{"formula": "SiO₂ (amorphous, Si-CH₃ coverage 4.1 nm⁻²)", "case": "etch step (*O)2Si(CH3)2 + HF(g) → (*O)2SiF(CH3) + CH4(g) (HF replacing CH3), reacting Si: initial d(Si-O) = 1.64, 1.65 Å, d(Si-C) = 1.84, 1.85 Å, 1.84 Å bond broken, 1.45 nm² supercell", "xc": "rev-vdW-DF2//r2SCAN+rVV10", "remark": "r2SCAN+rVV10 missed its lab check on barriers; may include the release of crowding strain; one patch of a glass that a learned potential made; one site of one small amorphous model", "activation barrier relative to the adsorbed reactants [eV]": 1.74, "transition-state energy relative to the separated reactants [eV]": 1.35, "Ea,rev (from adsorbed products) [eV]": 3.64}
{"formula": "H-terminated Si₀.₅Ge₀.₅(100)-(2×1) (one H per dimer atom)", "case": "reaction Si-H* + SiHCl3 → Si-Cl* + SiH2Cl2, surface cell area 1.22 nm²", "xc": "HSE06-D3(BJ)//r2SCAN+rVV10", "remark": "r2SCAN+rVV10 missed its lab check on barriers; one random arrangement of the alloy", "activation energy from the adsorbed state [eV]": 1.48, "transition-state energy relative to the separated reactants [eV]": 1.00}
{"formula": "Si(111) with a monolayer of H (one on each outermost Si atom)", "case": "etch step (*Si)GeF3 + HF(g) → *SiH + GeF4(g) (HF breaking the last Ge-Si back bond), cell area 1.15 nm²", "xc": "HSE06-D3(BJ)//r2SCAN+rVV10", "remark": "r2SCAN+rVV10 missed its lab check on barriers; a lower path may exist", "activation barrier relative to the adsorbed reactants [eV]": 2.25, "transition-state energy relative to the separated reactants [eV]": 1.95, "Ea,rev (from adsorbed products) [eV]": 1.64}
{"formula": "non-crystalline Si₃N₄ with 4.3 surface NH₂ and 4.3 surface NH per square nanometer", "case": "reaction C2F3O2* + H2O → CF3COOH + OH* at a full inhibitor layer of CF3COOH (bound by CF3COOH + NH2* → C2O2F3* + NH3; 3.4 per nm²), surface cell area 1.16 nm²", "xc": "optB88-vdW//r2SCAN+rVV10", "remark": "r2SCAN+rVV10 missed its lab check on layers' densities and losses; a higher saddle may lie on the way; its edge-sharing tetrahedra may be unusually reactive; one patch of a glass that a learned potential made; the slab has a lower form", "activation energy from the adsorbed state [eV]": 0.76, "transition-state energy relative to the separated reactants [eV]": 0.12}
{"formula": "otherwise Cl-terminated Ge(001)-(2×1)", "case": "reaction H* + H* → H2(g) (recombinative desorption) at the two atoms of one dimer (Ge-H and Ge-H), 2.56 nm² supercell", "xc": "r2SCAN+rVV10", "remark": "this method missed its lab check on barriers", "activation energy Ea [eV]": 2.15, "Ea,rev (from adsorbed products) [eV]": 0.85}
{"formula": "AlN(0001), with NH2 on three in four of the top Al atoms and NH3 on the rest", "case": "reaction N-H* + MoOCl4 → N-MoOCl3* + HCl, 1.00 nm² cell", "xc": "HSE06-D3(BJ)//r2SCAN+rVV10", "remark": "r2SCAN+rVV10 missed its lab check on barriers; an electron probably moves on adsorption; its electronic state is in doubt; other bonds change too; the adsorbed molecule is an ion; the polar slab has an unscreened field", "activation energy from the adsorbed state [eV]": 0.69}
{"formula": "amorphous Al₂O₃ network", "case": "reaction Al-O + H2S → Al-SH + H-O of one molecule with one Al-O bond, at a typical 1.82 Å bond making Al–O–Al angles of 118° and 132°, target Al bonded to 5 O, leaving O to 3 Al", "xc": "PBE0-D3(BJ) on r2SCAN+rVV10 geometries", "remark": "barely checked against measurements; a learned potential made the glass; other bonds change too; probably about 0.2 eV too low, to judge by coupled cluster on molecules; the search is unsure in glasses with a metal; the attacked bond doesn't fully break", "ETS − E(lowest state of the molecule beside the bond) [eV]": 0.19}
{"formula": "bare monoclinic HfO2(-111)", "case": "ligand transfer O* + CF4 → O-CF3* + F*, which hands F to a top Hf atom (originally bonded to 6 O), 1.31 nm² cell", "xc": "r2SCAN+rVV10", "remark": "not checked against measurements", "activation barrier relative to the adsorbed state [eV]": 2.00, "transition-state energy relative to the separated reactants [eV]": 1.57, "reverse barrier [eV]": 3.79, "highest overall barrier between any state and a later state on the energy profile [eV]": 2.00}